{"compound": "Fe3Al", "space_group": "I4/mmm", "system": "(100) surface, 8.0 Å film", "method": "HSE06", "largest spin moment on one atom [μB]": 3.155}
{"compound": "CoAlF6", "space_group": "R-3", "system": "(10-10) surface, 4.3 Å film", "method": "r2SCAN+rVV10", "largest spin moment on one atom [μB]": 3.174}
{"compound": "K2RuO2F4", "space_group": "C2/m", "system": "Cl substituting for O, 1 in 8", "method": "r2SCAN+rVV10", "remark": "doubtful: differences from other cells or methods may come from unequal k-meshes, smearings or other settings", "largest spin moment on one atom [μB]": 1.455}
{"compound": "rhombohedral Y6VO12", "space_group": "R-3", "method": "BLYP+U", "remark": "doubtful: a missing or small moment may come from starting with too little spin, or none", "largest spin moment on one atom [μB]": 0.000}